Calculated properties

DFT-r2SCAN run on Sr2GaRuO6 (space group P4/mmm) finished: maximum on-site magnetic moment = 1.43 μB, μ_0M_s = 0.00 T, magnetic energy difference ΔE = E_other − EFM (lowest-energy other order) = -115 meV per magnetic atom